Formula; Space group; Case; Method; Remark; Result
MgO; Fm-3m; Ge on Mg's site, in its lowest form at each charge; DFT-r2SCAN; not checked against measurements; "Ω_rel at q = 0 9.5 Å^3; rate of change of formation energy with (001) in-plane biaxial tensile strain at charge 0 -137 meV/%; slope of defect formation energy vs. axial tensile strain, uniaxial stress in the [110] direction, q = 0 -65 meV/%"
β-Ga2O3; C2/m; Sb on Ga's site, in its lowest form at each charge; DFT-r2SCAN; not checked against measurements; "Ω_rel at q = 0 15.1 Å^3; rate of change of formation energy with (001) in-plane biaxial tensile strain at charge 0 -254 meV/%; slope of defect formation energy vs. axial tensile strain, uniaxial stress in the [100] direction, q = 0 -53 meV/%"
α-quartz germanium dioxide; -; B on the Ge site (B(Ge)), lowest-energy structure taken separately for each charge; DFT-r2SCAN; not checked against measurements; Ω_rel at q = 0 -9.9 Å^3
MnP-type NiSi; Pnma; Nb on Ni's site; RPBE; not checked against measurements; "relaxation volume 12.1 Å^3; formation energy sensitivity to equibiaxial tensile strain in the (001) plane, ∂E_form/∂ε -79 meV/%; strain derivative of the defect formation energy under uniaxial tension along [100] -60 meV/%"
monoclinic HfO2; P21/c; C on O's site next to interstitial H, in its lowest form at each charge; DFT-r2SCAN; not checked against measurements; "relaxation volume ΔV_rel of the +3 charge state, Fermi energy at the valence band edge 4.4 Å^3; relaxation volume ΔV_rel of the +3 charge state, Fermi energy at the conduction band edge 7.1 Å^3; slope of defect formation energy vs. (001) biaxial tensile strain, charge state +3, Fermi level at VBM -51 meV/%; ∂E_form/∂ε for [100] uniaxial loading with free lateral relaxation, tensile strain positive, charge +3, Fermi energy at the VBM 67 meV/%"
B2 nickel monoaluminide; Pm-3m, #221; Ag on the Al site (Ag(Al)); RPBE; not checked against measurements; "relaxation volume 4.9 Å^3; formation energy sensitivity to equibiaxial tensile strain in the (001) plane, ∂E_form/∂ε -32 meV/%; strain derivative of the defect formation energy under uniaxial tension along [100] -10 meV/%"
cubic diamond (carbon); -; Co at a substitutional site (Co(C)), lowest-energy structure taken separately for each charge; DD-r2SCAN; -; "Ω_rel at q = 0 7.8 Å^3; lower bound over defect orientations of the formation energy change per unit tensile biaxial strain in the (001) plane, defect charge 0 -470 meV/%; (dE_f/dε_∥)_max over orientations, (001) biaxial strain, tension positive, q = 0 -373 meV/%; strain derivative of the defect formation energy for uniaxial stress along [110] (tensile strain positive), charge state 0, minimum over defect orientations -311 meV/%; maximum ∂E_form/∂ε over orientations, uniaxial tension along [110] with lateral relaxation, charge state 0 -155 meV/%"
tungsten; Im-3m, #229; Ar at a substitutional site (Ar(W)); DFT-r2SCAN; -; "relaxation volume V_rel calculated with a supercell of 216 lattice sites 2.6 Å^3; separation between the defect atom and its nearest W neighbour 2.78 Å; Bader charge on the Ar point-defect atom -0.29 e"
aluminum nitride; -; vacancy–Zn defect pair (Vac(N)–Zn(Al)), lowest-energy structure taken separately for each charge; DFT-HSE06; not checked against measurements; "Ω_rel at q = 0 1.0 Å^3; rate of change of formation energy with (001) in-plane biaxial tensile strain at charge 0 -9 meV/%; strain derivative of the defect formation energy for uniaxial stress along [100] (tensile strain positive), charge state 0, minimum over defect orientations -10 meV/%; maximum ∂E_form/∂ε over orientations, uniaxial tension along [100] with lateral relaxation, charge state 0 0 meV/%"
aluminum arsenide; -; vacant As site (Vac(As)), lowest-energy structure taken separately for each charge; DFT-HSE06; not checked against measurements; "relaxation volume ΔV_rel of the -1 charge state, Fermi energy at the valence band edge -25.4 Å^3; relaxation volume ΔV_rel of the -1 charge state, Fermi energy at the conduction band edge -21.9 Å^3; lowest (most negative or least positive) strain derivative of the formation energy among defect orientations, (001) biaxial tension, charge state -1, Fermi level at the valence band maximum 33 meV/%; upper bound over defect orientations of the formation energy change per unit tensile biaxial strain in the (001) plane, charge -1, Fermi level at VBM 310 meV/%; lowest slope of formation energy vs. tensile strain among defect orientations, uniaxial stress along [110], charge -1, Fermi level at the valence band maximum 16 meV/%; maximum strain derivative of the defect formation energy over orientations, uniaxial tension along [110], charge state -1, Fermi level at the VBM 152 meV/%"
hexagonal lanthanum oxide; P-3m1, #164; H–H defect pair (H(i)–H(i)), lowest-energy structure taken separately for each charge; DFT-HSE06; "the pair may not be bound; not checked against measurements"; "relaxation volume ΔV_rel of the -2 charge state, Fermi energy at the valence band edge 7.9 Å^3; relaxation volume ΔV_rel of the -2 charge state, Fermi energy at the conduction band edge 6.3 Å^3; slope of defect formation energy vs. (001) biaxial tensile strain, charge state -2, Fermi level at VBM -193 meV/%; lowest slope of formation energy vs. tensile strain among defect orientations, uniaxial stress along [100], charge -2, Fermi level at the valence band maximum -38 meV/%; maximum strain derivative of the defect formation energy over orientations, uniaxial tension along [100], charge state -2, Fermi level at the VBM -21 meV/%"
cobalt monosilicide; P2_13, #198; O interstitial (O(i)), ground-state configuration, O adjacent to 2 Si and 2 Co; DFT-r2SCAN; rough, from a coarse k-mesh; relaxation volume 11.5 Å^3
Si2N2O; Cmc21; F on O's site next to O on N's site, in its lowest form at each charge; DFT-HSE06; not checked against measurements; "Ω_rel at q = 0 -3.1 Å^3; rate of change of formation energy with (001) in-plane biaxial tensile strain at charge 0 87 meV/%; slope of defect formation energy vs. axial tensile strain, uniaxial stress in the [100] direction, q = 0 118 meV/%"
beta-silicon nitride; P6_3/m, #176; H interstitial (H(i)), at the global minimum of its migration energy profile; DFT-HSE06; not checked against measurements; "relaxation volume ΔV_rel of the -1 charge state, Fermi energy at the valence band edge 4.2 Å^3; relaxation volume ΔV_rel of the -1 charge state, Fermi energy at the conduction band edge 2.0 Å^3"
alpha-titanium; P6_3/mmc, #194; vacancy–Mg defect pair (Vac(Ti)–Mg(Ti)), at the global minimum of its migration energy profile; DFT-r2SCAN; "a rival form or path lies close; the same calculation in PBEsol missed its lab check"; relaxation volume -2.6 Å^3
4H-silicon carbide; -; vacancy–B defect pair (Vac(C)–B(C)), lowest-energy structure taken separately for each charge; DFT-HSE06; not checked against measurements; "relaxation volume ΔV_rel of the +1 charge state, Fermi energy at the valence band edge 4.1 Å^3; relaxation volume ΔV_rel of the +1 charge state, Fermi energy at the conduction band edge 4.5 Å^3; slope of defect formation energy vs. (001) biaxial tensile strain, charge state +1, Fermi level at VBM -116 meV/%; lowest slope of formation energy vs. tensile strain among defect orientations, uniaxial stress along [100], charge +1, Fermi level at the valence band maximum -66 meV/%; maximum strain derivative of the defect formation energy over orientations, uniaxial tension along [100], charge state +1, Fermi level at the VBM -21 meV/%"
corundum (alumina); -; C on the Al site (C(Al)), lowest-energy structure taken separately for each charge; DFT-r2SCAN; not checked against measurements; "relaxation volume ΔV_rel of the +1 charge state, Fermi energy at the valence band edge 2.3 Å^3; relaxation volume ΔV_rel of the +1 charge state, Fermi energy at the conduction band edge 10.2 Å^3; slope of defect formation energy vs. (001) biaxial tensile strain, charge state +1, Fermi level at VBM 132 meV/%; ∂E_form/∂ε for [100] uniaxial loading with free lateral relaxation, tensile strain positive, charge +1, Fermi energy at the VBM 46 meV/%"
hafnium disilicide; Cmcm, #63; vacant Si site (Vac(Si)), 4c silicon site, first neighbor another silicon atom 2.58 Å away; DFT-r2SCAN; -; "relaxation volume V_rel calculated with a supercell of 216 lattice sites -2.9 Å^3; distance from the vacancy to the nearest Si atom 2.55 Å"
HZO; Pc, #7; W on the Hf site (W(Hf)), chemically ordered alloy, most stable configuration at every charge state; DD-r2SCAN; not checked against measurements; "relaxation volume ΔV_rel of the +1 charge state, Fermi energy at the valence band edge -4.5 Å^3; relaxation volume ΔV_rel of the +1 charge state, Fermi energy at the conduction band edge -2.3 Å^3"
wurtzite GaN; P63mc; As on Ga's site, in its lowest form at each charge; DFT-r2SCAN; not checked against measurements; "relaxation volume ΔV_rel of the +2 charge state, Fermi energy at the valence band edge 1.0 Å^3; relaxation volume ΔV_rel of the +2 charge state, Fermi energy at the conduction band edge 12.4 Å^3; slope of defect formation energy vs. (001) biaxial tensile strain, charge state +2, Fermi level at VBM -78 meV/%; ∂E_form/∂ε for [100] uniaxial loading with free lateral relaxation, tensile strain positive, charge +2, Fermi energy at the VBM -26 meV/%"
silicon; -; N at a substitutional site (N(Si)), lowest-energy structure taken separately for each charge; DFT-HSE06; -; "relaxation volume ΔV_rel of the -1 charge state, Fermi energy at the valence band edge -21.9 Å^3; relaxation volume ΔV_rel of the -1 charge state, Fermi energy at the conduction band edge -19.0 Å^3; slope of defect formation energy vs. (001) biaxial tensile strain, charge state -1, Fermi level at VBM 168 meV/%; lowest slope of formation energy vs. tensile strain among defect orientations, uniaxial stress along [110], charge -1, Fermi level at the valence band maximum 3 meV/%; maximum strain derivative of the defect formation energy over orientations, uniaxial tension along [110], charge state -1, Fermi level at the VBM 154 meV/%"
scandium trialuminide; Pm-3m, #221; C at a vacancy trap on the Sc sublattice, C adjacent to 4 Al and 1 Sc; DFT-r2SCAN; rough, from a coarse k-mesh; relaxation volume -1.1 Å^3
ruthenium aluminide; Pm-3m, #221; Mo on the Ru site (Mo(Ru)); DFT-r2SCAN; -; "relaxation volume V_rel calculated with a supercell of 216 lattice sites 4.8 Å^3; separation between the defect atom and its nearest Ru neighbour 2.65 Å; Mo defect-atom offset from the site center, Δr 0.19 Å; Bader charge on the Mo point-defect atom -0.12 e"
iridium; Fm-3m, #225; Ir diffusion via vacancies, native-atom diffusion, not impurity diffusion; DFT-r2SCAN; -; "relaxation volume in the lowest-energy state -5.3 Å^3; transition-state relaxation volume -1.8 Å^3"
Ni2Al3; P-3m1, #164; C at a vacancy trap on the Al sublattice, lowest-energy Al site, C coordinated by 4 Ni and 1 Al; DFT-r2SCAN; rough, from a coarse k-mesh; relaxation volume -8.0 Å^3
niobium; -; vacancy–Re defect pair (Vac(Nb)–Re(Nb)), at the global minimum of its migration energy profile; RPBE; the same calculation in PBEsol missed its lab check; relaxation volume -12.0 Å^3
monoclinic ZrO2; P21/c; Bi on Zr's site, in its lowest form at each charge; DFT-HSE06; not checked against measurements; "relaxation volume ΔV_rel of the +1 charge state, Fermi energy at the valence band edge 3.0 Å^3; relaxation volume ΔV_rel of the +1 charge state, Fermi energy at the conduction band edge 2.4 Å^3; slope of defect formation energy vs. (001) biaxial tensile strain, charge state +1, Fermi level at VBM 21 meV/%; ∂E_form/∂ε for [100] uniaxial loading with free lateral relaxation, tensile strain positive, charge +1, Fermi energy at the VBM 22 meV/%"
aluminum; Fm-3m, #225; Sn at a substitutional site (Sn(Al)); DFT-r2SCAN; -; "relaxation volume V_rel calculated with a supercell of 216 lattice sites 11.5 Å^3; separation between the defect atom and its nearest Al neighbour 2.91 Å"
fluorite-type cobalt disilicide; -; Li on the Co site (Li(Co)); DFT-PBEsol; not checked against measurements; "relaxation volume 3.4 Å^3; formation energy sensitivity to equibiaxial tensile strain in the (001) plane, ∂E_form/∂ε -32 meV/%; strain derivative of the defect formation energy under uniaxial tension along [100] -10 meV/%"
bixbyite indium oxide; Ia-3, #206; C–Al defect pair (C(O)–Al(In)), lowest-energy structure taken separately for each charge; DFT-r2SCAN; not checked against measurements; "relaxation volume ΔV_rel of the +4 charge state, Fermi energy at the valence band edge 15.6 Å^3; relaxation volume ΔV_rel of the +4 charge state, Fermi energy at the conduction band edge 37.2 Å^3; lowest (most negative or least positive) strain derivative of the formation energy among defect orientations, (001) biaxial tension, charge state +4, Fermi level at the valence band maximum -233 meV/%; upper bound over defect orientations of the formation energy change per unit tensile biaxial strain in the (001) plane, charge +4, Fermi level at VBM -38 meV/%; lowest slope of formation energy vs. tensile strain among defect orientations, uniaxial stress along [110], charge +4, Fermi level at the valence band maximum -108 meV/%; maximum strain derivative of the defect formation energy over orientations, uniaxial tension along [110], charge state +4, Fermi level at the VBM 26 meV/%"
iridium monosilicide; Pnma, #62; Si on the Ir site (Si(Ir)); DFT-r2SCAN; "the crystal distorts easily, so it may depend on the cell; may depend on the cell's size"; "relaxation volume V_rel calculated with a supercell of 192 lattice sites 2.1 Å^3; separation between the defect atom and its nearest Si neighbour 2.46 Å; Si defect-atom offset from the site center, Δr 0.36 Å; Bader charge on the Si point-defect atom 0.66 e"
CaF2-type nickel disilicide; -; W on the Ni site (W(Ni)); RPBE; not checked against measurements; "relaxation volume 8.0 Å^3; formation energy sensitivity to equibiaxial tensile strain in the (001) plane, ∂E_form/∂ε -40 meV/%; strain derivative of the defect formation energy under uniaxial tension along [100] -12 meV/%"